DFT-r2SCAN predicts that MgAg$_{2}$ZnIn (P3m1) has an interband ε2 (3 eV) of 13 and an interband ε2 (5 eV) of 2.7.

DFT-r2SCAN gives LaTaN$_{2}$ (R-3m) a resistivity times mean free path along worst axis of 14.9 ×10⁻¹⁶ Ω m².

DFT-r2SCAN gives WFeRuZn (F-43m) an interband ε2 (0.5 eV) of 61, an interband ε2 (0.75 eV) of 55, an interband ε2 (1 eV) of 46, an interband ε2 (1.25 eV) of 36, an interband ε2 (1.5 eV) of 33 and an interband ε2 (2 eV) of 26.

DFT-r2SCAN predicts that BaLaAl$_{4}$ (F-43m) has a field gradient Vzz (Ba) of 0.00 ×10²¹ V/m², a field gradient Vzz (La) of 0.00 ×10²¹ V/m², a field gradient Vzz (Al) of 1.20 ×10²¹ V/m², a field gradient's asymmetry (Al) of 0.00, a quadrupole coupling size (Al) of 4.25 MHz and a highest NQR line (Al) of 1.27 MHz.